Calculated properties

Cd3Se4Zn in P-43m
functional: DFT-PBEsol
formation energy from the elements: -0.58 eV atom⁻¹

CdZr in P4/nmm
functional: SCAN+rVV10
remark: doubtful: it includes the strain energy of another functional's geometry
formation energy from the elements: -0.16 eV atom⁻¹

F2NaSe2 in C2/m
functional: DFT-HSE06
formation energy from the elements: -1.26 eV atom⁻¹

O3Sr2Zn in Immm
functional: DFT (LDA)
remark: doubtful: it includes the strain energy of another functional's geometry
formation energy from the elements: -2.69 eV atom⁻¹